Computed values

Calculations on W substituting for Al in Nb2AlC MAX phase [P63/mmc] (1 in 8) with HSE12s yield a density of states within about 0.4 eV of the Fermi level of 0.339 states/eV per atom.
Calculations on Zn substituting for Pt in Mg4PtSi2 [R-3m] (1 in 4) with PBEsol yield a density of states within about 0.4 eV of the Fermi level of 0.305 states/eV per atom.